Simulation summary

Calculations on an O atom (neighbours Ga at 1.83 Å (which has 5 O), In at 2.12 Å (6 O), In at 2.13 Å (5 O)) in low-density a-InGaZnO4 (ρ = 5.53 g/cm³) (quenched sample no. 6, free of defects, convolved with a 1 eV broadening function, energies calibrated on the observed peak of ZnO) with r²SCAN with half a core hole (remark: not checked against measurements; a learned potential made the glass) yield a peak cross-section of the O K-edge absorption (1st of 3 peaks) of 1.14 Mb, a peak cross-section of the O K-edge absorption (2nd of 3 peaks) of 0.94 Mb and a peak cross-section of the O K-edge absorption (3rd of 3 peaks) of 0.75 Mb.
Calculations on an O atom (neighbours Ga at 1.85 Å (which has 4 O), Zn at 1.98 Å (4 O), Zn at 1.98 Å (4 O), Zn at 2.33 Å (5 O)) in amorphous Ga-Zn oxide (Ga:Zn = 1:5) (defect-free, quenched sample 7, 1 eV broadening, energy scale calibrated to ZnO's measured peak) with LAK with a full core hole on r²SCAN geometries (remark: not checked against measurements; a learned potential made the glass) yield a peak cross-section of the O K-edge absorption (1st of 2 peaks) of 1.09 Mb and a peak cross-section of the O K-edge absorption (2nd of 2 peaks) of 0.38 Mb.